Simulation summary

Crystal	Space group	System	Method	Result
ZrRh6Ge4	P-6m2, No. 187	-	vdW-DF2	density of states within about 0.4 eV of the Fermi energy 0.492 states/eV per atom
NaLiBe2As2	P-3m1	(11-20) surface, 7.6 Å film	TPSS	ionization potential 4.47 eV